DFT results

[ωB97X-D3(BJ)] gaseous H3PO4, name: phosphoric acid: ZPVE = 1.345 eV, lowest harmonic frequency = 172 cm-1, harmonic wavenumber of the highest-frequency mode = 3873 cm-1
[ωB97X-D3(BJ)] gaseous AlH(iBu), name: hydrido(isobutyl)aluminium: ZPVE = 3.459 eV